Calculated properties

CsGd3Cu2O6 [R-3m] | r²SCAN+U+rVV10 | modulus of rigidity: 34 GPa | Young's modulus E: 91 GPa
Ag2HgSnSe3S [Cm] | r²SCAN+rVV10 | modulus of rigidity: 11 GPa | Young's modulus E: 31 GPa
YCuZn [Pnma] | r²SCAN | modulus of rigidity: 18 GPa | Young's modulus E: 51 GPa
Ti2TaAu2C2 [R-3m] | r²SCAN | modulus of rigidity: 80 GPa | Young's modulus E: 211 GPa
ordered CaMg$_{1.5}$Cd$_{0.5}$P$_{2}$ [P$\bar{3}$m1] | r²SCAN | modulus of rigidity: 44 GPa | Young's modulus E: 107 GPa
orthorhombic manganese tungstate [Cmcm] | r²SCAN+U | modulus of rigidity: 32 GPa | Young's modulus E: 82 GPa
MnVO$_{4}$ [I4$_{1}$md] | r²SCAN+U | modulus of rigidity: 127 GPa | Young's modulus E: 324 GPa
Ga$_{9}$Ge$_{2}$SiBiAs$_{5}$ [Cm] | r²SCAN | modulus of rigidity: 33 GPa | Young's modulus E: 85 GPa
In$_{2}$AlAs$_{3}$ [Cmc2$_{1}$] | r²SCAN+rVV10 | modulus of rigidity: 33 GPa | Young's modulus E: 84 GPa
ZrCo2GaAl4 [I4/mmm] | r²SCAN | modulus of rigidity: 98 GPa | Young's modulus E: 237 GPa
CaYSi$_{2}$Te$_{6}$ [R3] | r²SCAN | modulus of rigidity: 6 GPa | Young's modulus E: 17 GPa
In2SeS2 [R-3m] | r²SCAN | modulus of rigidity: 17 GPa | Young's modulus E: 43 GPa